Computed values

With rVV10, we obtain for Se1 Te1 Ti1 (C2/m, monoclinic) (at the lattice parameters of HfSeTe) (remark: without LO-TO splitting) an ω_max(Γ) of 240 cm-1.